{"compound": "AgZn2GaTe4", "space_group": "I-42m", "system": "temperature: 900, bands: hse06, carriers: electrons, doping: 19", "method": "AMSET without the carriers' screening of phonons (r²SCAN's bands fitted to HSE06's, with spin-orbit coupling)", "fraction of electron scattering due to polar phonons in the pure crystal at 900 K [%]": 89, "electron POP scattering rate at 900 K (undoped crystal) [per ps]": 57.6, "σ (AMSET, n_e = 10¹⁹ cm⁻³, T = 900 K) [S/cm]": 182, "AMSET thermopower at n = 10¹⁹ cm⁻³ and T = 900 K [μV/K]": -187}
{"compound": "lead tin oxide PbSnO4", "space_group": "Cmmm, orthorhombic", "method": "DFT-HSE06", "volume per atom [Å³/atom]": 12.9}
{"compound": "Ti5Cu4B8", "space_group": "Immm", "method": "DFT-r2SCAN", "computed bandgap [eV]": 0.00}
{"compound": "Ti2TaC3", "space_group": "P-3m1", "method": "DFT-r2SCAN", "bulk modulus [GPa]": 285}
{"compound": "scandium aluminum oxide Sc9Al3O2", "space_group": "P-3m1, trigonal", "method": "r²SCAN, Reuss's bound at 300 K", "B_R (300 K, r2SCAN) [GPa]": 87.7}
{"compound": "hafnium tin oxide HfSn7O16", "space_group": "P21/c, monoclinic", "system": "temperature: 300, mass of: Hf, mass: 140.1", "method": "Boltzmann equation in PET-OMat, on a structure that the potential relaxed and DFT didn't, with Hf's mass set to 140.1", "average lattice thermal conductivity at 300 K from the Boltzmann transport equation (machine-learned potential, mass of one element changed) [W/(m K)]": 19.56, "average κ_L at 300 K without isotope scattering (MLIP, BTE, one element's mass altered) [W/(m K)]": 20.25, "phonon ⟨Γ/ω⟩ at 300 K (MLIP, BTE, modified mass for one element) [%]": 0.89, "relative contribution of four-phonon processes to the scattering of heat-carrying modes at 300 K, from the Boltzmann transport equation with a machine-learned potential and one element's atomic mass modified [%]": 4.5, "mean free path above which phonons carry half of the heat at 300 K (Boltzmann transport equation, machine-learned potential, altered mass for one element) [nm]": 58.0}
{"compound": "Mn-Sn compound MnSn4", "space_group": "Im-3m, cubic", "method": "DFT-r2SCAN", "volume per atom [Å³/atom]": 25.9}
{"compound": "WSeS (tungsten sulfoselenide)", "space_group": "P-3m1, trigonal", "method": "r²SCAN+rVV10", "crystal density [g/cm³]": 8.44, "energy above the lowest-energy combination of other phases [meV/atom]": 13, "cohesive energy (E_coh) [eV per atom]": 5.48}